Simulation summary

When the (010) surface of Ag2GeS3 (space group Cmc21) (10.6 Å film) is calculated with PBE, the electron affinity is 4.7 eV.

When a neutral O monovacancy (6-fold site) in BaPbZr₂O₆ (barium lead zirconium oxide) (space group Amm2, no. 38) (simulation box of 30 atoms) is calculated with PBEsol, the computed largest energy gap near the Fermi level is 2.781 eV.

When a (11-20) slab of layered alpha-AlLiO₂ (slab thickness = 8.4 Å) is calculated with PBE+D3(BJ), the electron affinity is 2.2 eV.

We ran r2SCAN on a Br atom occupying a Cl lattice site in K₂PtCl₄ (potassium platinum chloride) (space group P4/mmm, no. 123) (1 out of 16) and found that its lattice parameter along the a axis is 7.059 Å, its cell length c is 4.141 Å, its mean shortest interatomic distance from the doping site is 2.440 Å and its relative change in volume per atom is 1.046 %.

We ran HSE06@PBE on a freestanding sheet of Bi₃SbS₃Te₃ (remark: doubtful) and found that its IP is 6.0 eV.

When the (11-20) surface of Ga5P3As2 (space group R3m) (5.9 Å film) is calculated with PBEsol, the IP is 5.2 eV.

We ran HSE06@PBE on a (001) slab of anatase-type ZrO₂ (slab thickness = 13.3 Å) and found that its IP is 7.1 eV.

When Hf₃Sn₃S₆TeSe₅ (space group P31m, no. 157) is calculated with PBE+D3(BJ), the volumetric mass density is 6.129 g/cm3, the mean distance to the closest neighbouring atom is 2.616 Å, the lattice parameter along the a axis is 6.446 Å, the cell length c is 12.09 Å, the mean nearest-neighbour (NN) distance of selenium for a coordination number of 3 is 2.688 Å and the mean nearest-neighbour (NN) distance of tellurium for a coordination number of 3 is 2.888 Å.

We ran r2SCAN on a (010) slab of TaVP₂ (tantalum vanadium phosphide) (space group Imm2, no. 44) (slab thickness = 9.9 Å) and found that its N(E) within ~0.2 eV of EF is 0.540 states/eV per atom.

We ran PET-MAD-S 1.6 (machine-learned potential) on Al₂InGa₃P₆ (aluminum indium gallium phosphide) (space group Cm, no. 8) and found that its incompressibility is 76 GPa.

When a neutral O monovacancy (next to 2 Sc) in La₂YScO₆ (lanthanum yttrium scandium oxide) (space group Amm2, no. 38) (simulation box of 30 atoms) is calculated with PBEsol, the mean outward relaxation of the nearest neighbours around the defect is 0.000 Å and the displacement d_max of the most displaced host atom is 0.104 Å.

When HfTiO₄ (hafnium titanium oxide) (space group P2₁/c, no. 14) is calculated with r2SCAN, the computed lowest direct band-gap energy E_dir is 2.472 eV.

When ZrNb2Mo3C6 (space group P2/m) is calculated with PBEsol, the formation energy per atom is -0.3 eV atom⁻¹.

We ran PBEsol on LaSiGeNbO₈ (space group I-4m2, no. 119) (remark: doubtful) and found that its hole conductivity effective mass (directional harmonic mean) is 1.007 mₑ.

When the (001) surface of BaNi2As2 (space group C2/m) (3.9 Å film) is calculated with PBEsol, the N(E) within ~0.2 eV of EF is 0.477 states/eV per atom.

When RbK3Hg2O4 (space group Amm2) is calculated with PBEsol, the mean nearest-neighbour (NN) distance of rubidium for a coordination number of 5 is 2.800 Å.

We ran PET-OMat-S (machine-learned potential) on VHfTa₂Ti₄Si₈ (space group Cmmm, no. 65) and found that its formation energy per atom is -0.4 eV atom⁻¹.

When neutral antisite Mg on the Au sublattice in B2 AuMg (Mg-rich case, periodic cell with 32 atoms) is calculated with SevenNet-l3i5 (machine-learned potential), the energy of formation is -0.3 eV.

When Ce₂LaO₃ (cerium lanthanum oxide) (space group P-3m1, no. 164) is calculated with r2SCAN+D3(BJ)-ATM, the N(E) within ~0.4 eV of EF is 1.009 states/eV per atom.

We ran BLYP+D3 on a (100) slab of GaAl₄P₅ (gallium aluminum phosphide) (space group I-4m2, no. 119) (slab thickness = 5.8 Å) and found that its electron affinity is 4.6 eV.

When Ga₂In₂PAs₂Sb (space group Pmm2, no. 25) is calculated with MACE-MPA-0 (machine-learned potential), the incompressibility is 54 GPa.

When a neutral Ba monovacancy (site 1 of 2) in Ba₂SrTi₃O₉ (barium strontium titanium oxide) (space group P4mm, no. 99) (30-atom supercell, elemental reference states) is calculated with SevenNet-l3i5 (machine-learned potential), the energy of formation is 8.4 eV.

When a (001) slab of Ni-In-Bi compound Ni₃In₂Bi₂ (space group C2/m, no. 12) (slab thickness = 5.1 Å) is calculated with LDA, the N(E) within ~0.2 eV of EF is 0.581 states/eV per atom.

We ran PBEsol on a (100) slab of Al₃Ga₂P₂As₃ (space group Imm2, no. 44) (slab thickness = 8.0 Å) and found that its electron affinity is 4.1 eV.

We ran PET-OMAD-S+D3(BJ) (machine-learned potential) on AlB₃Sb₂As₂ (space group Cmm2, no. 35) and found that its formation energy per atom is 0.3 eV atom⁻¹.

When a (001) slab of Co-Cu compound Co₂Cu₃ (space group Immm, no. 71) (slab thickness = 12.6 Å) is calculated with PBEsol, the total magnetic moment per atom is 0.6 Bohr magnetons per atom.

When a (110) slab of cubic SnMg₂ (slab thickness = 4.8 Å) is calculated with PBE+D3(BJ), the IP is 3.7 eV.

When a (001) slab of rock salt RbCl (space group Fm-3m, no. 225) (slab thickness = 16.4 Å) is calculated with MS2 (remark: doubtful: it includes the strain energy of another functional's geometry), the surface energy σ is 0.1 J m⁻².

When the Cu-Zn compound Cu₃Zn (space group P-6m2, no. 187) is calculated with PBE, the lattice parameter along the a axis is 2.612 Å, the cell length c is 8.412 Å, the volumetric mass density is 8.556 g/cm3, the mean distance to the closest neighbouring atom is 2.571 Å and the mean nearest-neighbour (NN) distance of copper for a coordination number of 12 is 2.595 Å.

When a freestanding sheet of Ga₂SeS (space group P-3m1, no. 164) (1 ML) is calculated with PET-MAD-S 1.6 (machine-learned potential) (remark: doubtful: it includes the strain energy of another functional's geometry), the formation energy per atom is -0.7 eV atom⁻¹.

We ran PBE on a (100) slab of Si₂CGe (space group Pmn2₁, no. 31) (slab thickness = 5.2 Å) and found that its electron work function is 4.8 eV.

We ran PBEsol on a (010) slab of SrSnS₃ (strontium tin sulfide) (space group Pnma, no. 62) (slab thickness = 7.7 Å) and found that its IP is 5.5 eV.